AgCuHgSiSe4 (space group I-4, No. 82) by LDA (remark: without LO-TO splitting) → ω_max(Γ) 399 cm⁻¹
PbPtWO6 (space group P312, No. 149) by LDA (remark: without LO-TO splitting) → ω_max(Γ) 749 cm⁻¹
ordered Ge0.1Sn0.9 (space group R3m, No. 160), -1.5% (0001) biaxial strain by r²SCAN → calculated energy gap 0.00 eV
CaScCu2Pb2 (space group P-3m1), +1% biaxial strain in the (0001) plane by SevenNet-0 (machine-learned potential) → average volume per atom 22.9 Å³/atom